When Co2NiIn3 [P4/mmm] is calculated with PET-OMat-S (machine-learned potential), the shear modulus (Hill average) is 38.47 GPa, the Young's modulus (Hill average) is 103.9 GPa, the elastic constant C11 is 138.4 GPa, the elastic constant C12 is 99.22 GPa, the elastic constant C13 is 106.4 GPa and the elastic constant C33 is 138.5 GPa.

We ran SevenNet-l3i5 (machine-learned potential) on WNbPt2 [Cmmm] and found that its shear modulus (Hill average) is 62.27 GPa, its Young's modulus (Hill average) is 173.3 GPa, its Poisson's ratio (Hill average) is 0.392, its longitudinal speed of sound in a polycrystal is 4.489 km/s, its transverse speed of sound in a polycrystal is 1.893 km/s and its elastic Debye temperature is 253.3 K.

We ran MACE-MPA-0+D3(BJ) (machine-learned potential) on Cs3ClBr2 [P-3m1] and found that its shear modulus (Hill average) is 5.30 GPa, its Young's modulus (Hill average) is 14.09 GPa, its elastic constant C11 is 20.83 GPa, its elastic constant C12 is 8.73 GPa, its elastic constant C13 is 11.82 GPa and its elastic constant C33 is 17.08 GPa.

When Ta2Ni12Si7 [P-3] is calculated with MACE-MPA-0 (machine-learned potential), the shear modulus (Hill average) is 68.89 GPa, the Young's modulus (Hill average) is 183.4 GPa, the elastic constant C11 is 273.5 GPa, the elastic constant C12 is 121.2 GPa, the elastic constant C13 is 159.5 GPa and the elastic constant C33 is 207.1 GPa.

We ran DFT (r2SCAN) on K2ZrF6 [P-62m] (on the lattice of K2UF6) and found that its shear modulus (Hill average) is 19.01 GPa, its Young's modulus (Hill average) is 47.67 GPa, its elastic constant C11 is 64.10 GPa, its elastic constant C12 is 27.93 GPa and its elastic constant C13 is 4.88 GPa.

We ran PET-OMat-S (machine-learned potential) on MoRuCo4 [F-43m] and found that its shear modulus (Hill average) is 103.9 GPa, its Young's modulus (Hill average) is 253.4 GPa, its elastic constant C11 is 296.4 GPa, its elastic constant C12 is 77.51 GPa, its elastic constant C44 is 100.4 GPa and its Poisson's ratio (Hill average) is 0.219.

When TaIr3 [R-3m] is calculated with MACE-MPA-0 (machine-learned potential), the shear modulus (Hill average) is 191.8 GPa, the Young's modulus (Hill average) is 493.0 GPa, the energy relative to the Pm-3m structure is 37.36 meV/atom, the Poisson's ratio (Hill average) is 0.285, the longitudinal speed of sound in a polycrystal is 5.529 km/s and the transverse speed of sound in a polycrystal is 3.031 km/s.

When BaMnOsO6 [P-31m] is calculated with PET-OMat-S (machine-learned potential), the shear modulus (Hill average) is 22.49 GPa, the Young's modulus (Hill average) is 59.98 GPa, the highest zone-centre vibration of the computed cell is 624.0 cm⁻¹, the energy relative to the P312 order is 114.0 meV/atom, the Poisson's ratio (Hill average) is 0.333 and the longitudinal speed of sound in a polycrystal is 3.954 km/s.

When Fe2Co2Al [R-3m] is calculated with DFT (PBEsol), the shear modulus (Hill average) is 100.5 GPa, the Young's modulus (Hill average) is 258.0 GPa, the elastic constant C11 is 385.8 GPa, the elastic constant C12 is 130.2 GPa, the elastic constant C13 is 93.41 GPa and the elastic constant C33 is 388.1 GPa.

When BaSr2Ti3O9 [P-3m1] is calculated with SevenNet-0 (machine-learned potential), the shear modulus (Hill average) is 98.15 GPa, the Young's modulus (Hill average) is 245.4 GPa, the elastic constant C11 is 297.3 GPa, the elastic constant C12 is 98.51 GPa, the elastic constant C13 is 96.74 GPa and the elastic constant C33 is 296.5 GPa.

We ran MACE-MPA-0+D3(BJ) (machine-learned potential) on In3GaSe3S [Cm] and found that its shear modulus (Hill average) is 15.89 GPa, its Young's modulus (Hill average) is 39.99 GPa and its Poisson's ratio (Hill average) is 0.258.

We ran SOGGA on cadmium sulfide (CdS) [R3m] and found that its shear modulus (Hill average) is 16.82 GPa, its Young's modulus (Hill average) is 46.34 GPa, its elastic constant C11 is 87.45 GPa, its elastic constant C12 is 54.54 GPa and its elastic constant C13 is 46.92 GPa. When CdS (P63mc) is measured, the shear modulus is 15 GPa and the Young's modulus is 45 GPa.